DFT results

Crystal & Space group & Case & experimental value & Theory & Remark & Result \\
\hline
rhombohedral Pd4Al3Si & R3 & - & - & PBE & doubtful & density of states within about 0.4 eV of the Fermi energy 0.218 states/eV per atom \\
monoclinic Al2Cu & P2/m & (001) surface plane, film thickness 13.2 Å & - & LDA & - & density of states within about 0.2 eV of the Fermi energy 0.361 states/eV per atom \\
monoclinic AlNbO4 & C2/m & (001) surface, 18.5 Å film & - & PBE & doubtful: it includes the strain energy of another functional's geometry & surface energy 0.6 J/m2 \\
monoclinic PdNi5 & P2/m & - & - & MACE-MPA-0 (machine-learned potential) & - & GH 86.10 GPa; Young's modulus E in the Hill approximation 226.2 GPa; Poisson's ratio νH in the Hill approximation 0.314; polycrystalline longitudinal sound velocity 5.808 km s⁻¹; S-wave velocity of the polycrystalline material 3.025 km s⁻¹; Debye temperature ΘD from the average sound velocity 443.1 K \\
Mo (molybdenum) & - & neutral molybdenum vacancy (VMo), supercell size: 32 atoms, reference: pure elements & Mo (Im-3m): vacancy formation energy 3 eV (positron annihilation) & PBEsol & doubtful & E_f 3.0 eV \\
hexagonal Ta2NbN3 & P-6 & sulfur-on-nitrogen substitution (SN), 1 out of 18 & - & r²SCAN & doubtful: it includes the strain energy of another functional's geometry & substitutional energy 3.6 eV \\
rhombohedral HfTi4N5 & R-3m & lead-on-hafnium substitution (PbHf), 1 out of 4 & - & r²SCAN & - & lattice constant a 3.062 Å; unit-cell edge length c 37.52 Å; average nearest-neighbor distance at the 6-coordinate dopant site 2.389 Å; ΔV_atom/V_atom 2.263 % \\
tetragonal Heusler FeRh2Sb & - & (100) surface plane, film thickness 8.1 Å & - & PBE & - & mean nearest-neighbour distance 2.642 Å; slab thickness d between the centres of the outermost atoms 6.515 Å; shortest interatomic distance d_min 2.600 Å \\
tetragonal SrCu2Sb2 & P4/nmm & (100) surface plane, film thickness 4.5 Å & - & r²SCAN & - & mean nearest-neighbour distance 2.670 Å; slab thickness d between the centres of the outermost atoms 2.958 Å; shortest interatomic distance d_min 2.548 Å \\
tetragonal Ta2W2Mo & I4mm & - & - & PBE & - & formation energy per atom -0.1 eV/atom \\
trigonal CdHgS2 & P3m1 & - & - & PBE & - & lattice constant a 4.220 Å; unit-cell edge length c 6.870 Å; ρ 5.912 g/cm^3; mean nearest-neighbour distance 2.575 Å; shortest interatomic distance d_min 2.568 Å \\
TiTaC2 & P4/mmm & - & - & PBE & - & density of states within about 0.2 eV of the Fermi energy 0.300 states/eV per atom; mean Fermi speed 6.748 10⁵ m/s \\
rhombohedral Ga3Ge2 & R-3m & - & - & r²SCAN & - & density of states within about 0.4 eV of the Fermi energy 0.420 states/eV per atom \\
W4SeTe7 & P3m1 & neutral Se-on-Te antisite (site 6 of 7), 36-atom cell, from the pure elements & - & PBE & doubtful: it includes the strain energy of another functional's geometry & E_f -0.7 eV \\
tetragonal InAlN2 & I-42d & (110) surface plane, film thickness 6.6 Å & - & PBEsol & - & IP 5.3 eV \\
monoclinic Pd2Pt2GeSi3 & Pm & - & - & r²SCAN & - & density of states within about 0.4 eV of the Fermi energy 0.270 states/eV per atom \\